Formula & Symmetry & Case & observed & Functional & Remark & Result \\
\hline
Na3GaS3 & P21/c & - & - & HSE06 & - & calculated least direct gap 4.06 eV \\
TaNiGe & Pnma & - & - & r2SCAN & - & mean ε2 of the transitions between bands from 800 to 2500 nm 30.1; mean absorption of a small sphere in water from 700 to 1350 nm 5.3 μm² per μm³; mean absorption of a small sphere in water from 400 to 700 nm 11.8 μm² per μm³ \\
HgBiCs2I6 & P21/c & - & - & r²SCAN+rVV10 & - & magnetic moment 0.0 μB/atom \\
Sc2Te3 & R-3c & - & - & HSE06 & - & calculated band gap 1.1 eV \\
Nd4SbTe3 & Cmmm & - & - & r²SCAN+rVV10 & - & volume 32 Å³/atom \\
Cs6HgO2 & P-31m & - & - & rev-vdW-DF2 & - & volume 48 Å³/atom \\
MnRhAs & P-62m & - & - & r2SCAN & - & ratio of the second-greatest to the greatest of the three principal plasma energies 0.87; share of sunlight that a flat surface absorbs 48 %; transmittance of daylight through a film 10 nm thick 25 %; plasmonic quality −ε1/ε2 at 633 nm 0.00; reflectance at 633 nm 47 %; contrast of the reflectance between polarisations at 633 nm 1 points \\
PtY2 & Pnma & - & - & r2SCAN & - & magnetic moment 0.0 μB/atom \\
Ti3Pb2O8 & P21/m & spin-restricted & - & r²SCANh & - & formation energy -2.7 eV/atom \\
AlInCu2S4 & I-4 & - & - & r²SCANh & - & volume 20 Å³/atom \\
Cu2ZnGeTe3S & Cm & - & - & r2SCAN & - & shear modulus 28 GPa; Young's modulus 73 GPa \\
orthorhombic VInO4 & - & - & - & r2SCAN & - & lattice thermal conductivity along a at 300 K by the Boltzmann equation in r2SCAN 14.90 W/(m K); lattice thermal conductivity along b at 300 K by the Boltzmann equation in r2SCAN 9.27 W/(m K); lattice thermal conductivity along c at 300 K by the Boltzmann equation in r2SCAN 11.43 W/(m K); free path beyond which half of the heat is carried at 300 K by the Boltzmann equation in r2SCAN 80.2 nm; mean lattice thermal conductivity with one isotope of each element at 300 K by the Boltzmann equation in r2SCAN 11.88 W/(m K); share of the heat-carrying phonons' scattering that is by four-phonon collisions at 300 K by the Boltzmann equation in r2SCAN 6.6 % \\
AlInCd3O6 & R3m & (10-14) slab & - & r2SCAN & may be polar & surface energy 1.0 J/m2 \\
RuMgLaSrO6 & Pc & - & - & r2SCAN & - & volume 12 Å³/atom \\
Mn2TlSe4 & P2/m & - & - & r2SCAN & - & largest atomic moment 3.68 μB; magnetisation 0.45 T; size of the spin polarisation at Fermi level 100 %; lead of parallel spins over the best other order 30 meV per magnetic atom \\
MoZnBa2O6 & Fm-3m & - & - & r²SCAN+rVV10 & - & formation energy -2.7 eV/atom \\
VLi4O4F & P21 & - & - & r2SCAN & - & magnetic moment 0.0 μB/atom \\
ZnTbTlTe3 & Cmcm & - & - & r²SCANh & 4f levels left out & calculated band gap 2.2 eV \\
ZnBa2N2 & I4/mmm & - & - & HSE06 & - & lattice thermal conductivity along a at 300 K by the Boltzmann equation in HSE06 2.29 W/(m K); lattice thermal conductivity along b at 300 K by the Boltzmann equation in HSE06 2.29 W/(m K); lattice thermal conductivity along c at 300 K by the Boltzmann equation in HSE06 2.65 W/(m K); free path beyond which half of the heat is carried at 300 K by the Boltzmann equation in HSE06 5.7 nm; mean lattice thermal conductivity with one isotope of each element at 300 K by the Boltzmann equation in HSE06 2.43 W/(m K); share of the heat-carrying phonons' scattering that is by four-phonon collisions at 300 K by the Boltzmann equation in HSE06 19.4 % \\
TiCuTlS3 & P21/m & - & - & r²SCAN+rVV10 & - & density 5.63 g/cm³; energy above competing phases -3 meV/atom; cohesive energy 4.44 eV/atom \\
CuMnTiS4 & Imma & - & - & r2SCAN & - & shear modulus 34 GPa; Young's modulus 91 GPa \\
InNi2SbO6 & R3 & - & - & r²SCAN+U & - & magnetic moment 0.0 μB/atom \\
GeSiO4 & P3121 & - & - & r2SCAN & - & electronic permittivity by r2SCAN 2.63 \\
ZrPt & Pm-3m & - & ZrPt (Cmcm): formation enthalpy = -190 kJ/mol & r2SCAN & - & formation energy -1.0 eV/atom \\
SrAg2 & Imma & - & - & revTPSS & - & magnetic moment 0.0 μB/atom \\
AlInSb2 & P-4m2 & - & - & HSE06 & - & lattice thermal conductivity in its best direction at 300 K by the Boltzmann equation in HSE06 19.59 W/(m K) \\
BiLa3O7 & Cmcm & - & - & r2SCAN & - & lattice thermal conductivity along a at 300 K by the Boltzmann equation in r2SCAN 2.38 W/(m K); lattice thermal conductivity along b at 300 K by the Boltzmann equation in r2SCAN 3.00 W/(m K); lattice thermal conductivity along c at 300 K by the Boltzmann equation in r2SCAN 4.30 W/(m K); free path beyond which half of the heat is carried at 300 K by the Boltzmann equation in r2SCAN 35.4 nm; mean lattice thermal conductivity with one isotope of each element at 300 K by the Boltzmann equation in r2SCAN 3.23 W/(m K); share of the heat-carrying phonons' scattering that is by four-phonon collisions at 300 K by the Boltzmann equation in r2SCAN 15.6 % \\
Fe2YGe2 & I4/mmm & - & - & r2SCAN & - & largest atomic moment 2.76 μB; magnetisation 0.74 T; size of the spin polarisation at Fermi level 4 %; lead of parallel spins over the best other order 32 meV per magnetic atom \\
LaKTe2 & R-3m & - & - & HSEsol & - & calculated least direct gap 2.74 eV; density 4.74 g/cm³; energy above competing phases -70 meV/atom \\
CdAg2SiSe3S & Cm & (010) slab & - & r2SCAN & - & surface energy 0.4 J/m2 \\
HgK2O2 & I4/mmm & - & - & HSE06 & - & formation energy -1.0 eV/atom \\
InTcZr2 & P4/mmm & - & - & r2SCAN & - & phonon-limited resistivity at 300 K along the best direction 31.35 μΩ cm \\